Simulation summary

Task: estimate the HSE12s result for intermetallic WRhPt (Imm2).
Answer: average DOS within approximately ±0.2 eV of the Fermi level 0.447 states/eV per atom and average band velocity magnitude at E_F 7.471 10⁵ m/s